Calculated properties

Compound & System & Method & Remark & Result \\
\hline
amorphous InGaZnO4 of low density (5.24 g/cm³) & Zn atom (bonded to 4 O; 3.65 Å from the defect) at interstitial H (charge -1; as H on metal; nearest metals Zn at 1.7 Å, Zn at 1.8 Å, Ga at 3.3 Å, In at 3.5 Å and In at 3.6 Å) & DFT-r2SCAN & such values missed their lab check; a learned potential made the glass; usually not the lowest form at this charge; includes a lasting rearrangement of the glass & nuclear quadrupole coupling constant C_Q of ⁶⁷Zn 29.1 MHz; asymmetry parameter of the nuclear quadrupole interaction 0.70 \\
the reaction BO* → B* + O* on Si-terminated PtSi(011) (axes b < a < c) & - & rev-vdW-DF2 & not checked against measurements; the surface itself rearranges & reaction energy relative to isolated adsorbed species, without coadsorbate interactions 1.69 eV \\